With HSE06 on r²SCAN geometries, we obtain for a Zn atom (neighbours O at 1.91, 1.91, 2.09 and 2.21 Å; nearest metal Ga at 3.12 Å; 2.15 Å from the defect) at an O vacancy (charge +2; the missing O was bonded to 2 In and 1 Zn; nearest metals Zn at 2.2 Å, In at 2.3 Å, In at 2.4 Å, Zn at 2.7 Å and In at 3.0 Å) in amorphous oxide with a metal composition of In:Ga:Zn = 3:1:2 (remark: such values missed their lab check; a learned potential made the glass; includes a lasting rearrangement of the glass; the sign means little, as η is near 1) a ⁶⁷Zn C_Q of 28.3 MHz and a ηQ of 0.91. With LAK on r²SCAN geometries, we obtain for an O atom (bonded to 4 Zn; 3.32 Å from the defect) at an O vacancy holding one H (charge +1; as H on metal; the missing O was bonded to 4 Zn; nearest metals Zn at 1.9 Å, Zn at 2.0 Å, Zn at 2.1 Å, Zn at 2.7 Å and Zn at 3.4 Å) in a-In-Zn-O (cation ratio In:Zn = 1:3) (remark: such values missed their lab check; a learned potential made the glass) a ¹⁷O C_Q of -2.25 MHz. Calculations on an O atom (bonded to 2 In and 2 Zn at 1.96 to 2.24 Å) in a-In-Zn-O (cation ratio In:Zn = 1:2) (defect-free, quenched sample 4) with HSE06 on r²SCAN geometries (remark: such values missed their lab check; a learned potential made the glass) yield a ¹⁷O C_Q of -1.85 MHz. With r²SCAN+rVV10 on rev-vdW-DF2 geometries, we obtain for an ordered monolayer of the alkene C8H8 (Si-H* + R-CH=CH2 → Si-CH2CH2R*, R = phenyl) on Si(110) with every atop Si site capped by one H atom (remark: not checked against measurements; a small difference, which magnifies errors) a grafting energy per additional molecule between grafting densities of 3.19 and 4.79 nm⁻² (negative = favourable) of -1.8 eV. With RPBE//r²SCAN+rVV10, we obtain for the reaction I(g) → I(surface) on I adsorbed on clean TiN(100), coverage 8.4 nm⁻² (0.71 nm² cell) (remark: not checked against measurements) a coverage-averaged reaction energy, 0 → this coverage of -1.57 eV. Calculations on the reaction Zn-O + NH3 → Zn-NH2 + H-O of one molecule with one Zn-O bond in a-InGaZnO₄ (at one 1.97 Å bond picked as typical, with the attacked Zn bonded to 5 O, and the leaving O to 1 Zn and 3 In at angles of 92°, 115° and 139° to the bond) with PBE0-D3(BJ) on r²SCAN+rVV10 geometries (remark: not checked against measurements; a learned potential made the glass; other bonds change too; the search is unsure in glasses with a metal) yield an encounter complex energy relative to the infinitely separated molecule and glass of -0.11 eV. With HSE06, we obtain for the La–Si complex (La_Hf–Si_Hf) in zircon-type HfSiO₄ (charge -2, spin 1/2, about C1 symmetry, nucleus: La with 8 O at 2.29 to 2.46 Å, part of the defect, 3.29 Å from the atom with the most spin) (remark: the isotropic part lacks core polarization) a ¹³⁹La isotropic hyperfine coupling constant of 5.82 MHz and an axial component T of the ¹³⁹La A-tensor (A∥ = a_iso + 2T) of 0.77 MHz. Calculations on the band of the antisymmetric N-H stretch of hydrogen-bonded NH2 bonded to Ru and Si (one mode per cell) at the reacting site after the step Ru(dmbd)(CO)3 → Ru(dmbd)(CO)2* + CO (dmbd = 2,3-dimethylbutadiene) on (0001) face of beta-Si₃N₄ carrying 6.0 NH₂ sites and 6.0 NH sites per nm² (1.5 nm² cell) with rev-vdW-DF2 (remark: not checked against measurements; the product may have lower forms) yield an IIR per cell (E ⊥ surface) of 0.2 km/mol.